1. A15 AuV$_{3}$, -1% uniaxial strain along [110]: r2SCAN crystal density 10.25 g cm⁻³, mean distance to the closest neighbouring atom 2.487 Å, minimum first-shell coordination distance d$_{min}$ of V 2.413 Å, longest center-to-vertex distance in the V coordination polyhedron 2.985 Å, average transverse strain 0.356 %
2. tetragonal LiPt$_{4}$Sc$_{5}$ (P4/mmm): r2SCAN crystal density 9.183 g cm⁻³, mean distance to the closest neighbouring atom 2.849 Å, lattice parameter a 3.373 Å, unit-cell edge length c 16.09 Å, average of the 14 shortest interatomic distances from the Li site 3.150 Å
3. rhombohedral Ge$_{6}$H$_{12}$N$_{3}$OP (R3m): HSE06+D3 crystal density 2.777 g cm⁻³, mean distance to the closest neighbouring atom 1.564 Å, lattice parameter a 11.39 Å, unit-cell edge length c 8.568 Å, average of the 2 shortest interatomic distances from the Ge site 1.525 Å
4. YGa3 (Pm-3m), -2% biaxial strain in the (001) plane: r2SCAN crystal density 6.674 g cm⁻³, mean distance to the closest neighbouring atom 2.942 Å, minimum first-shell coordination distance d$_{min}$ of Ga 2.942 Å, longest center-to-vertex distance in the Ga coordination polyhedron 2.986 Å, strain component in the direction normal to (001) 0.954 %